Computed values

* Fe₂V₄Si₅ (space group Ibam), T = 600 K: r2SCAN meta-GGA (remark: metallic, and in good metals electrons carry most of the heat; the lattice part leaves out scattering by electrons, so may be too high) lattice thermal conductivity (a) 4.0 W/(m K), lattice thermal conductivity (b) 4.3 W/(m K), lattice thermal conductivity (c) 6.0 W/(m K)